Task: estimate the PET-MAD-S 1.6 (machine-learned potential) result for K₅HCl₄ (R3̄m).
Answer: compression modulus 18 GPa

Q: What does DFT-LDA give for delafossite CuAlO₂ (R3̄m)?
A: The electron effective mass is 0.73 m_0.

Task: estimate the GFN1-xTB (tight binding) result for ZrPt₃S₄Se₄ (P3m1) (pressurized to 1 GPa) (remark: doubtful: it relaxed to a cell whose proportions differ from the given one's by over 8%).
Answer: electronic DOS in a window of about ±0.4 eV centered on the Fermi energy 0.636 states/eV per atom

Task: estimate the SevenNet-0 (machine-learned potential) result for CoPt₇ (I4/mmm) ((001) in-plane biaxial strain of +0.8%).
Answer: atomic volume 15 Å3/atom

Task: estimate the SevenNet-0 (machine-learned potential) result for Pb₆SSe₄Te (P3m1) ((0001) in-plane biaxial strain of -2.4%).
Answer: E_strain 5.454 meV atom⁻¹ and average of the two in-plane principal stresses (tension taken as positive) -1.218 GPa

Q: What does GGA-PBEsol give for Zr₃NbTi₂Ge₄ (Amm2) ((100) in-plane biaxial strain of +1.6%, no out-of-plane cell relaxation)?
A: The reflectance at 589 nm is 50.44 %, the n at 589 nm is 3.442, the extinction coefficient at 589 nm is 2.837, the n at 193 nm is 1.702 and the extinction coefficient at 193 nm is 2.840.

Q: What does WC give for CrB-type MnB?
A: The electronic DOS in a window of about ±0.2 eV centered on the Fermi energy is 0.663 states/eV per atom, the mean magnitude of the group velocity on the Fermi surface is 2.554 10⁵ m/s, the spin polarization P close to the Fermi level is 20.79 % and the largest atomic spin magnetic moment is 1.635 Bohr magnetons.

Task: estimate the WC result for Mn3PtPd2 (P4/mmm) (remark: not the ground state).
Answer: net spin moment 2.2 μB per atom